{"formula": "Si substituting for Sc at the Σ3 (112)[1-10] symmetric tilt grain boundary in L12 Al3Sc", "case": "one solute atom per 1.64 nm²", "xc": "GGA-PBEsol", "remark": "not checked against measurements", "impurity segregation energy at the most favourable site with respect to a substitutional lattice site in bulk Al₃Sc (negative = exothermic) [eV]": -2.01}